Simulation summary

With r2SCAN meta-GGA, we obtain for the Co Σ11(113) grain boundary with O at interstitial site 1 an E_seg per defect of -0.57 eV, an EGB of -0.34 J m⁻² and a grain boundary expansion of 0.622 Å.
With RPA (VASP, free layers: 2, k points: 12, layers: 4), we obtain for O/Tc(0001) (ε = -2%) an adsorption energy ΔE_O at θ = 1/4 ML of -3.44 eV and an adsorption energy of oxygen on increasing the coverage from 1/4 to 1/2 ML of -3.19 eV.
With LDA (SIESTA, unrelaxed, basis: single-ζ polarised, mesh ang: 24, reach ang: 9, transmission mesh ang: 90), we obtain for the Ru (101̄4) GB + C interstitial (site #1) a resistance-area product of 0.674 fΩ m².
Calculations on a Σ5 (310) coincidence site lattice (CSL) boundary in Cu with LDA (CP2K, on a learned potential's structure, mesh ang: 28, transmission mesh ang: 130) yield a resistance-area product of 0.149 fΩ m².
With HSE06 (CP2K, on relaxed structures), we obtain for the Si(0)–Si(+2)–O pathway for silicon migration at the rough interface of (001)-oriented silicon with SiO₂ (entry 18: Si–Si = 2.34 Å, Si–O–Si = 140°) a formation energy with respect to the atom in crystalline silicon of 3.94 eV.
Calculations on arsenic in place of germanium at site 3, coordinated to 4 Ti and 2 Si, inside the amorphous Ti₀.₃₃(Si,Ge)0.67 layer contacting the Si₀.₅Ge₀.₅ substrate (sample 3) with HSE06+SOC yield a segregation energy with respect to a bulk site of -1.27 eV and a ΔSBH for electrons of -0.106 eV.
With LDA (CP2K, on a learned potential's structure), we obtain for a (101̄4) ruthenium grain boundary decorated with nitrogen in interstice 1 and oxygen in interstice 3 a resistance-area product of 0.723 fΩ m².
With r2SCAN meta-GGA, we obtain for Mo Σ7(123) GB + C_i (site 1) an E_seg per defect of -1.75 eV, an EGB of 0.51 J m⁻², a grain boundary expansion of 0.339 Å and a resistance-area product of 0.891 fΩ m².
Calculations on chemisorbed oxygen on Re(0001) with r²SCAN (our DFT code, free layers: 2, k points: 12, layers: 4) yield an adsorption energy ΔE_O at θ = 1/4 ML of -3.84 eV.
With HSE06+SOC, we obtain for wide sample 3 of the Si/amorphous Ti₀.₅₀Si₀.₅₀ interface with Ga in place of Si at site 6 of layer 2 (surrounded by 2 Ti and 4 Si) a segregation energy with respect to a bulk site of -1.33 eV and a ΔSBH for electrons of 0.069 eV.
Calculations on the O/Os(0001) system after a total O₂ exposure of 1000 L at T = 250 K with kinetic Monte Carlo on the mean of r²SCAN and BEEF-vdW yield a Θ(O) of 0.69 ML.
Calculations on O₂ on O-precovered Rh(111) (θO = 3/8 ML, O adjacent to the pair) with r²SCAN (our DFT code, free layers: 2, k points: 12, layers: 4) yield an activation energy for O₂ dissociation of 0.20 eV, a dissociative adsorption energy of O₂ of -2.38 eV and an initial work function before O₂ adsorbs of 6.04 eV.
Calculations on Pt hopping along Si²⁺-O-Si⁴⁺ at a Si(110)/SiO2 interface, model D (across 30: Si-O-Si 163°) at +2.0% strain with r²SCAN (VASP, relaxed, arrangements: 3) yield a formation energy with respect to the atom in crystalline silicon of 2.49 eV.
With HSE06+SOC, we obtain for a-Ni₀.₅₀Si₀.₅₀/Si interface model 3 with As_Si in plane 3 (site 1, 4 Si in the first shell) a segregation energy with respect to a bulk site of -0.91 eV and a ΔSBH for electrons of -0.931 eV.
Calculations on the Ru (202̄1) GB + O interstitial (site #1) with r²SCAN (CP2K, on a learned potential's structure, transmission mesh ang: 130) yield a resistance-area product of 0.801 fΩ m².
With the mean of r²SCAN and BEEF-vdW, we obtain for oxygen on a monolayer of Os on Pd(111) at +9.8% strain an adsorption energy ΔE_O at θ = 1/4 ML of -3.88 eV, a ν⊥(O) at 1/4 ML of 457 1/cm and an energy cost of switching the first and second atomic layers with O on the surface of 0.54 eV atom⁻¹.
Calculations on a Σ5(210) boundary in Cu with C segregated interstitially at both position 1 and position 2 with PET-MAD (a learned potential, grain ang: 16, relaxed ang: 11) yield an E_seg per defect of -1.12 eV, an EGB of -1.53 J m⁻² and a grain boundary expansion of 1.18 Å.
With the mean of r²SCAN and BEEF-vdW, we obtain for oxygen on a monolayer of Sc on Y on Sc(0001) at +2% strain (remark: a layer is far from its own lattice) an adsorption energy ΔE_O at θ = 1/4 ML of -6.59 eV, an adsorption energy of oxygen on increasing the coverage from 1/4 to 1/2 ML of -6.65 eV and an energy cost of switching the first and second atomic layers with O on the surface of 0.22 eV atom⁻¹.
Calculations on O/Ru(0001) (ε = +5%) with the mean of r²SCAN and BEEF-vdW yield an energy of adsorption of additional oxygen from 1/2 up to 1 monolayer coverage of -1.96 eV and an energy cost of switching the first and second atomic layers with O on the surface of 0.00 eV atom⁻¹.
Calculations on O on Al/Ag/Al(111) (ε = +2%) with r²SCAN (VASP) yield an adsorption energy ΔE_O at θ = 1/4 ML of -4.30 eV and an adsorption energy of oxygen on increasing the coverage from 1/4 to 1/2 ML of -4.78 eV.
With LDA (SIESTA, relaxed, basis: double-ζ polarised, mesh ang: 32, transmission mesh ang: 130), we obtain for a Σ11(113) grain boundary in Co with B in hole 1 a resistance-area product of 0.467 fΩ m².
With the mean of r²SCAN and BEEF-vdW, we obtain for surface oxygen on a monolayer Ru film on Re(0001) after 1000 × 10⁻⁶ Torr·s of O₂ at 250 K (remark: a saddle wasn't confirmed) a ΔE_ads for the last O atoms to adsorb of -1.99 eV and a mean adsorption energy of oxygen of -2.35 eV.
Calculations on the B-on-Ge defect in atomic layer 2 (site 2, next to 2 Ge and 2 Si atoms) of the Si₀.₅Ge₀.₅/amorphous Ti₀.₆₂(Si,Ge)0.38 junction, sample 1 with HSE06+SOC yield a segregation energy with respect to a bulk site of -0.35 eV and a ΔSBH for electrons of 0.238 eV.
With r2SCAN meta-GGA, we obtain for W Σ7(123) GB + C_i (site 1) a grain boundary expansion of 0.432 Å and a resistance-area product of 1.700 fΩ m².